Simulation summary

## near-interface P vacancy, Al2O3 on In-terminated (001) InP, 7.9 Å into the InP from interface 2, the lower cation-terminated (001) face of InP against Al2O3, at a site bonded to 4 In
HISS results
remark: one site in one model; the same calculation in HSE06 missed its lab check
transition level above valence band of InP (+3/+1): 0.52 eV
transition level above valence band of InP (+1/-1): 1.29 eV